Computed values

thallium nickel vanadium sulfide Tl2Ni2VS4 (space group C222) | PBEsol | formation enthalpy -0.62 eV per atom
GeAs (germanium monoarsenide) (space group P63/mmc) | r2SCAN+rVV10 | volume 24.3 Å^3/atom
ZrTiO4 (zirconium titanate) (space group Cmm2) | r2SCAN, for one domain at 0 K | magnitude of the longitudinal piezoelectric coefficient d_33 along c 11.0 pC/N
strontium gallium germanide SrGa3Ge (space group I4mm) | r2SCAN | net spin moment 0.00 Bohr magnetons per atom
magnesium palladium silicide Mg2Pd4Si (space group P4/mmm) | phonons alone in r2SCAN, at 300 K | r2SCAN electron mean free path at 300 K 18.9 nm
Zn2NH2F3 (space group Cm) | r2SCAN+rVV10 | maximum electromechanical coupling coefficient k_t² 11.4 % | highest longitudinal piezoelectric charge constant 28.9 pC/N | maximum longitudinal piezoelectric stress coefficient 0.59 C/m² | maximum e31,f 0.58 C/m² | piezoelectric voltage coefficient g_33 along the direction of its maximum 477.5 mV m/N | highest thin-film figure of merit for energy harvesting (e31,f²/ε) 6.4 GPa
Sc2O (space group I41/amd) | r2SCAN | intrinsic resistivity at 300 K 53.1 μΩ cm
calcium magnesium zirconium boride CaMg6ZrB4 (space group P3m1) | r2SCAN | α_sol (flat surface) 22 % | quasi-static Q_LSPR (−ε_1/ε_2) at 800 nm 1.36 | spectral reflectance at 800 nm 82 % | luminous transmittance in daylight (10 nm film) 28 % | polarization contrast in reflectance at 800 nm 8 points